crystal; system; functional; remark; equilibrium charge state for E_F = E_VBM of a-In₂O₃ [e]
near-interface O vacancy with added NH, for a-HfO₂ on a-In₂O₃; 0.6 Å into the a-In₂O₃ from interface 1; TASK; "one site in one model; shallow levels aren't counted; the passivant doesn't stay bonded at the defect; includes a wider rearrangement of the stack; a more oxidized form may be more stable"; 6